| Formula | System | Functional | Remark | Al off-centering distance d_off [angstrom] |
|---|---|---|---|---|
| 4H-carborundum | Al-on-C substitution (Al_C), 4H, Al on the C(h) site, relaxed off-center into an interstitial–vacancy-like configuration, q = +4, 1 unpaired electron | DFT-r2SCAN | rough, as its electronic state depends on the k-points | 1.57 |